DFT results

## a single Cr adatom on bare GaN(10-10)
r2SCAN+rVV10 results
remark: this method missed its lab check on metal adatoms; a lower site may have been missed; one such structure, met by chance
adsorption energy relative to the gas-phase atom after incorporation into or restructuring of the surface: -2.850 eV

## antipolar orthorhombic Pbca Hf₀.₅Zr₀.₅O₂ with a gadolinium cation fraction of 12.5% and a compensating oxygen-vacancy concentration of 3.12% of O sites, clamped to the polar phase's (111) plane at 0% biaxial strain, in its own lowest orientation, one quasi-random Hf14Zr14Gd4O62 cell
HSE06 on r2SCAN+rVV10 geometries results
remark: not checked against measurements
energy above the polar Pca2_1 film: 1.1 meV per formula unit

## LaF₃(0001) surface, reaction La* + F* + Htfac(g) → La(tfac)* + HF(g) (tfac = trifluoroacetylacetonate) at a top La atom (originally bonded to 9 F), 1.33 nm² cell
rev-vdW-DF2//r2SCAN+rVV10 results
remark: not checked against measurements
ligand-uptake reaction energy: -0.06 eV

## zinc-blende GaSb, point defect Sc_Ga, with the pure elements as reservoirs
rev-vdW-DF2 with HSE06 band edges results
remark: an unsure finite-size correction; not checked against measurements
formation energy (EF = Eg/2): 0.07 eV
thermodynamically stable charge state at EF = E_VBM + Eg/2: 0.00 e

## adsorbed cyclo-CCCHCCH(O)CH on the (100) surface of iridium
RPBE//rev-vdW-DF2 results
remark: the same calculation in rev-vdW-DF2 missed its lab check
formation energy (gas-phase references: H₂O, CH₄, H₂): 9.99 eV

## monoclinic HfO₂ (P2₁/c, no. 14), La_Hf-C_O pair, on the O site with 3 Hf neighbours at a mean 2.08 Å, net spin 1 μB at charge +2 and 2 μB at charge +1, in a metastable form at charge +1
r2SCAN + one-dimensional multiphonon theory with HSE06 coupling results
remark: it has rearranged away from the named sites; one charge is never the lowest (negative U); a lower electronic state was found; from an extrapolated curve; other routes probably dominate; such values missed their lab check badly, and real capture can be far faster
electron-capture cross section of the +2 charge state at 300 K, direct multiphonon process: 2.2e-14 cm²

## V_Si near the Si₃N₄/Si(001) interface, 3.8 Å into the Si from interface 1
HISS results
remark: one site in one model; a metastable level in HSE06; the defect moves or rebonds away from this site; includes a wider rearrangement of the stack; the carrier is trapped on other atoms nearby; the same calculation in HSE06 missed its lab check
energy of the +1/0 charge transition level above the valence-band maximum of silicon: 0.04 eV

## a-TiSi₂O₆, reaction Si-O + H2O → Si-OH + H-O of one molecule with one Si-O bond, at one 1.66 Å bond picked for a low transition state, with the attacked Si bonded to 4 O, and the leaving O to 1 Si and 1 Ti at an angle of 142° to the bond
r2SCAN+rVV10 results
remark: a learned potential made the glass; other bonds change too; rough, as the saddle's unstable mode wasn't resolved; counted from a lower form of the glass
zero-point energy correction to the transition-state energy relative to the free gas and the empty glass: 0.06 eV

## amorphous In-Ga-Zn oxide (In:Ga:Zn = 4:2:3), O atom (of those within 4 Å) whose 1s level changes most at an O vacancy (charge +2)
r2SCAN ΔSCF results
remark: not checked against measurements; a learned potential made the glass; some sites aren't minima in HSE06; some sites include a lasting rearrangement of the glass
1σ width of the O 1s core-level shift (CLS) distribution for 24 sites: 0.56 eV

## Al,Ta co-doped antipolar orthorhombic Pbca HfO₂ with 6.25% Al and 6.25% Ta on the cation sites, clamped to the polar phase's (001) plane at +2% biaxial strain, in its own lowest orientation, one quasi-random Hf28Al2Ta2O64 cell
DFT-LDA results
remark: not checked against measurements
pseudocubic lattice parameter, shortest axis: 4.837 angstrom
second-longest pseudocubic lattice parameter: 5.040 angstrom
longest pseudocubic axis: 5.282 angstrom

## Ru(0001), with a quarter layer of O in hcp hollows (2×2), C atom (in CH3ClSi; bonded to 3 H and Si) of reacted SiMeCl3 (split into CH3ClSi (on O and Ru) and 2 × Cl (on Ru)), coverage 0.99 per nm²
r2SCAN on r2SCAN+rVV10 geometries results
remark: other products may be lower
atoms-in-molecules (AIM) charge on C in the ground state: -0.79 e
atoms-in-molecules (AIM) charge on C with the core vacancy present and its charge counted: -1.40 e
Bader electrons gained by the adsorbate upon core-hole creation (overestimates the charge transfer): 0.74

## hexagonal 4H-SiC(11-20), initially bare, with I adsorbed at 7.5 per nm², removal of one surface atom as SiI(g), 1.07 nm² cell
rev-vdW-DF2//r2SCAN+rVV10 results
remark: not checked against measurements; an upper bound
lowest removal energy found among the sites, with any ligands supplied by the surface: 7.38 eV

## amorphous indium-gallium oxide (2:1 In:Ga), Ga atom (neighbours O at 1.90, 1.91, 1.97 and 2.02 Å; H at 1.72 Å; nearest metal Ga at 3.11 Å; 1.72 Å from the defect) at an O vacancy with one H 4.4 Å away (charge +1; as H on metal; the missing O was bonded to 1 In and 2 Ga; the metals nearest to the vacant site are Ga at 2.1 Å, Ga at 2.5 Å, In at 2.7 Å, In at 3.1 Å and Ga at 3.2 Å)
LAK ΔSCF on r2SCAN geometries results
remark: not checked against measurements; a learned potential made the glass; without the cell's charged background, about 0.2 eV higher per unit of positive charge
Ga 2p core-level binding energy shift relative to the Ga average in the defect-free film: 0.04 eV

## TiN(111) where the next N layer is entirely NH, reaction N-H* + WF6 → N-WF5* + HF (first ligand exchange), 0.93 nm² cell
RPBE//r2SCAN+rVV10 results
remark: r2SCAN+rVV10 missed its lab check on barriers; a higher saddle may lie on the way; a lower path may exist
activation energy from the adsorbed state: 2.31 eV
transition-state energy relative to the separated reactants: 1.78 eV

## the reaction H2* → 2 H* on Al/Ir-terminated IrAl(110) precovered with 8.8 Cl per nm², 1.02 nm² cell
optB88-vdW//rev-vdW-DF2 results
remark: not checked against measurements; the surface itself rearranges
energy of reaction with all species adsorbed separately: -0.15 eV

## gas-phase silylation Rh(acac)(COD) + SiHCl₃ → Rh(SiCl₃)(COD) + Hacac, Hacac: acetylacetone (enol), acac: acetylacetonate, cod: 1,5-cyclooctadiene
PBE0-D3(BJ)//ωB97X-D3(BJ) results
remark: not checked against measurements
enthalpy of the singlet transition state for step 1 of 2 relative to the separated reactants at 298 K: 18.4 kJ mol⁻¹

## c-BAs, Hᵢ-Si_As pair, in its lowest form at each charge
HSE06 hybrid DFT results
remark: the pair may not be bound; a charge isn't stable at this strain; not checked against measurements
formation energy relative to the unstrained crystal at -1.5% hydrostatic volume strain, charge -2, Fermi energy at the valence band edge: 64 meV
formation energy shift for q = -2 at EF = EV under -2% in-plane biaxial strain on (001), energetically preferred orientation: -105 meV
formation energy shift for q = -2 at EF = EV under +2% in-plane biaxial strain on (001), energetically preferred orientation: -536 meV
change in defect formation energy at -1% strain under uniaxial stress along [110] for charge state -2, most favorable orientation, Fermi level at the VBM: -135 meV
change in defect formation energy at +1% strain under uniaxial stress along [110] for charge state -2, most favorable orientation, Fermi level at the VBM: -156 meV

## Co (P6₃/mmc, no. 194), in shear on (11-22) along [-1-123], other stresses relaxed
DFT (PBEsol) results
minimum eigenvalue of the acoustic tensor at 12.2% shear strain: 18.0 GPa

## unpassivated diamond (100) 2×1 with symmetric dimers, surface C atom (bonded to H and 3 C; 0.1 Å above the adsorbate-free surface's top heavy atom) beside reacted acetylacetone (enol) (split into C5H7O2 (on C) and H (on C)), coverage 0.99 per nm²
r2SCAN+rVV10 results
remark: other products may be lower
internuclear distance of the carbon-hydrogen bond: 1.08 angstrom
shortest C–C bond length: 1.52 angstrom
max. C-C bond distance: 1.62 angstrom

## tetragonal BaTiO₃(001) thin film (space group P4mm) with iron (001) top and bottom electrodes shorted together, 16 cation planes thick, ending in TiO2 below and BaO above, bcc Fe strained to fit the film, abrupt single-domain model, polarized away from the top interface
PBEsol on r2SCAN+rVV10 geometries results
remark: not checked against measurements; carriers spilled into the film in r2SCAN+rVV10, so barriers and fields reflect a pinned band edge, not the interface
out-of-plane electric field Ez inside the film (negative if antiparallel to P): 0.0 MV/cm

## a-GeSe₂, reaction Ge-Se + H2S → Ge-SH + H-Se of one molecule with one Ge-Se bond, at one 2.38 Å bond picked for a low product, with the attacked Ge bonded to 4 Se, and the leaving Se to 2 Ge at an angle of 81° to the bond
r2SCAN+rVV10 results
remark: this method missed its lab check on reaction energies; a learned potential made the glass
reaction energy ΔE referenced to the isolated molecule and the bare glass, negative if favorable: -0.19 eV

## H₃O⁺-mediated Zr–O bond hydrolysis in ZrF₃–OZr(OH)₃ (ZrO₂ cluster model) in aqueous solution, 3 further explicit waters, etchant at 1 mol/L, hydrolysis
LC-ωPBE-D3(BJ)/SMD//B3LYP-D4 results
remark: this method missed its lab check; includes the metal's uptake of water; the metal may hold too few waters; forms with a further bridge, which can be much lower, were left out
G_rel of the reactant complex (RC) at 25 °C, with the infinitely separated reactants set to zero: -114.3 kJ mol⁻¹

## Ni at the Σ11 (332)[1-10] STGB of Cu (fcc), 0.83 solute atoms per nm²
DFT (PBEsol) results
remark: the same calculation in r2SCAN missed its lab check; the solute's site lies off the boundary plane
segregation energy at the most stable site, relative to the most stable site in bulk Cu (negative = bound): 0.00 eV

## α-quartz GeO₂, point defect P_Ge, charge +1, C2 symmetry, local vibrational mode: the 4th highest of 9, mostly of atoms other than the defect's P
r2SCAN meta-GGA results
proportion of the vibrational mode's kinetic energy carried by an O neighbour 1.54 Å away from the P of the defect (greatest share of 4 such neighbours): 0.31
proportion of the vibrational mode's kinetic energy carried by an O neighbour 1.54 Å away from the P of the defect (2nd greatest share of 4 such neighbours): 0.26
fraction of the mode's kinetic energy on an O atom 1.54 Å from the defect's P (3rd largest fraction among 4 such atoms): 0.20
weight in the mode's kinetic energy distribution (KED) of a single O at 1.54 Å from the defect P, 4th highest of 4 such atoms: 0.20

## bare Ag(111), ordered monolayer of the carboxylic acid C13H10O2 (R-COOH → RCOO* + ½ H2, R = biphenyl-4-yl), 3.47 molecules per nm², 1 per cell
rev-vdW-DF2 results
remark: this kind of calculation missed its lab check
ML thickness (top atom of uncoated substrate to top atom of film, leaving out H): 8.9 angstrom

## extra Fe atom in amorphous fluorosilicate glass (SiOF) with 7% F, charge 0, mean over cells' lowest sites
r2SCAN meta-GGA results
remark: the glass is a bond-switching model
Bader charge on the Fe atom: 1.07 e
N↑ − N↓: 4 μB

## zinc-blende InP, V_In-Si_In pair, in its lowest form at each charge
DD-r2SCAN results
(−1/−2) level relative to the valence band maximum: 0.76 eV
pressure coefficient of the (-1/-2) transition level relative to the valence band maximum: -23 meV/GPa
shift per unit pressure of the (-1/-2) trap depth measured from the conduction band edge, EC − ET: 111 meV/GPa

## amorphous oxide with a metal composition of In:Ga:Zn = 2:1:2, In atom (neighbours O at 2.11, 2.11, 2.12, 2.21 and 2.24 Å; nearest metal Ga at 2.97 Å; 4.84 Å from the defect) at an O vacancy with one H 3.3 Å away (charge 0; as H on metal; the missing O was bonded to 1 In, 1 Ga and 1 Zn; the metals nearest to the vacant site are In at 1.7 Å, Zn at 2.1 Å, In at 2.2 Å, Ga at 3.4 Å and In at 3.5 Å)
HSE06 on r2SCAN geometries results
remark: a learned potential made the glass; this form is never the stable one in HSE06
integrated s spin density within the atom's PAW sphere: 0.002 electrons
p component of the local spin magnetization in the PAW sphere: 0.001 electrons
local d spin magnetization in the PAW sphere: 0.001 electrons

## bare Al(111), ordered monolayer of the carboxylic acid C7HF5O2 (R-COOH → RCOO* + ½ H2, R = pentafluorophenyl), 3.63 molecules per nm², 2 per cell
rev-vdW-DF2 results
remark: this kind of calculation missed its lab check; such changes were mostly too negative; a thicker slab binds a little more weakly
work function change upon coating: 0.11 eV

## vacancy-compensated Pr-doped Hf₀.₅Zr₀.₅O₂ (monoclinic, P21/c) with 12.5% Pr on cation sites and 3.12% vacancies on O sites, stress-free, one quasi-random Hf14Zr14Pr4O62 cell
r2SCAN+rVV10 results
Born effective charge Z* of Pr (average): 4.14 e
Born effective charge Z* of Hf (average): 5.13 e
Born effective charge Z* of Zr (average): 5.19 e
Born effective charge Z* of O (average): -2.60 e

## α-Al2O3 (R-3c), N on O's site next to a vacancy of O, net spin 1 μB at charge 0 and 0 μB at charge -1
HSE06 hybrid DFT results
ΔQ (0/-1): 2.03 amu^½ Å
peak atomic displacement for the 0/-1 charge-state pair: 0.24 angstrom

## anatase TiO₂(101), bare, band of the Mo-O stretch of O bonded to Mo (one mode per cell) at the reacting site after the step MoO2Cl2 → MoO2Cl* + Cl*, 1.2 nm² cell
rev-vdW-DF2 results
remark: such values missed their lab check in r2SCAN+rVV10; the product may have lower forms
harmonic vibrational frequency: 1005 cm⁻¹